Calculated properties

formula & symmetry & system & theory & remark & result \\
\hline
Li$_2$Cd$_3$GeTe$_3$Se$_2$S & No. 1 & - & G0W0@r²SCAN (with r²SCAN's spin-orbit coupling added) & - & smallest direct bandgap in single-shot GW (G₀W₀) with spin–orbit effects 1.94 eV; computed offset of the smallest direct gap above the band gap in G0W0 with SOC 0.00 eV \\
Sc7Hf2TaN10 & P2/m & (10-2) surface & r2SCAN & - & surface energy 1.7 J m⁻² \\
Pt$_3$As$_2$Se$_9$ & No. 157 & - & r²SCAN+D4 & - & formation energy -0.3 eV atom⁻¹ \\
HgSiN$_2$ & No. 122 & - & r2SCAN & - & electronic part of the relative permittivity at the r²SCAN level 6.82 \\
Tb$_{11}$CdAuGe$_8$Si$_3$O$_{42}$ & No. 12 & - & r2SCAN & 4f moments left out & net spin moment 0.0 μB/atom \\
NaCaPbInSe$_4$ & No. 15 & - & r2SCAN & - & computed band gap 0.7 eV \\
rock salt LuS & No. 225 & - & r2SCAN & - & minimum over directions of the r2SCAN phonon-limited resistivity ρ at room temperature 25.83 μΩ cm; ratio of the largest to the smallest principal resistivity calculated with r2SCAN 1.00; Ziman resistivity ρ$_e$-ph at T = 77 K (r²SCAN) 5.44 μΩ cm; phonon-limited (1/ρ)(dρ/dT) at room temperature from r2SCAN 0.348 % per K; τ$_{Drude}$ (300 K, r2SCAN) 3.5 fs; ħω_p (r²SCAN) 7.39 eV \\
GdNbO4 & C2/c & - & r²SCAN, at 300 K with vibrations & - & vibrationally corrected r²SCAN volume at room temperature 12.86 Å3/atom \\
ScTiN$_2$ & No. 166 & - & r²SCAN+rVV10 & - & polarised reflectance contrast ΔR at 633 nm 6 points \\
CuAlS$_2$ & No. 112 & - & a thermal average over PBEsol's bands (fitted to HSE06's) & - & n-type conductivity effective mass from HSE06 bands 0.269 m₀ \\
LuS$_2$ & No. 12 & (20$\bar{1}$) facet & r²SCAN+rVV10 & - & surface energy 0.6 J m⁻² \\
CuAu-ordered InAlAs$_2$ & - & - & r²SCAN+rVV10 & - & formation energy -0.5 eV atom⁻¹ \\
YSc$_2$Rh$_4$Al & No. 123 & spin-orbit: if heavy & isotropic Eliashberg theory in r²SCAN & - & isotropic Eliashberg T$_c$ (r2SCAN, SOC-corrected where applicable) 0.0 K \\
Zn$_2$Pt$_2$SnO$_8$ & No. 58 & - & HSE06 & - & computed band gap 2.8 eV \\
HfCdP2 & P3m1 & - & r²SCANh & - & computed direct band gap 1.04 eV; D$_{calc}$ 6.73 g cm⁻³; formation energy with respect to competing phases 129 meV atom⁻¹ \\
Cu$_2$ZnSnTe$_2$Se$_2$ & No. 5 & (100) facet & r²SCAN+rVV10 & - & surface energy 0.5 J m⁻² \\